Calculations on Cu2Co2PtMn (P4/mmm) with DFT-LDA yield a net magnetic moment of 1.12 μB per atom.
Calculations on orthorhombic Cu2ZnSnS2Te2 (Fmm2, No. 42) (at 8 GPa) with N12 yield a calculated band gap of 0.00 eV.
Calculations on rhombohedral MgCd4S5 (R3m, No. 160) with PET-MAD-S 1.6 (machine-learned potential) (remark: without LO-TO splitting) yield a highest zone-center phonon frequency of 376 cm⁻¹.
Calculations on tetragonal ZnCuSnSiAs4 (I-4, No. 82) with PET-OMAD-S (machine-learned potential) yield a formation energy of -0.06 eV per atom.
Calculations on tetragonal BaMgPd2Zn (I-4m2, No. 119) with GGA-PBEsol yield a resistivity at 300 K of 14.6 μΩ cm.
Calculations on thortveitite-type Sc2Ge2O7 (+1.5% biaxial strain in the (100) plane) with GGA-PBEsol yield a volume of 12.6 Å³ per atom.
Calculations on In5As3O3 (Pmm2) with GGA-PBEsol yield an elastic Debye temperature of 199.5 K.
Calculations on Mg2TiPb (C2/m) with HSE yield a volume of 20.4 Å³ per atom.
With HSE06+D3, we obtain for rhombohedral Sb2S2Se (R-3m, No. 166) (remark: without LO-TO splitting) a highest zone-center phonon frequency of 294 cm⁻¹.
Calculations on rhombohedral Zn2TiGeO6 (R3, No. 146) with BEEF-vdW yield a volume of 10.4 Å³ per atom.
Calculations on orthorhombic TiNiGe (Pnma, No. 62) (+2% uniaxial strain along [010]) with MACE-MPA-0 (machine-learned potential) yield a volume of 14.2 Å³ per atom.
Calculations on cubic Ni3In (Pm-3m, No. 221) (+2.4% uniaxial strain along [001]) with HSE12 yield a density of states within about 0.2 eV of the Fermi level of 0.315 states/eV per atom, a spin polarisation near the Fermi level of -18.93 %, a largest spin moment on one atom of 0.660 μB, an energy relative to the unstrained cell of 0.875 meV/atom and a uniaxial stress, positive in tension of 0.985 GPa.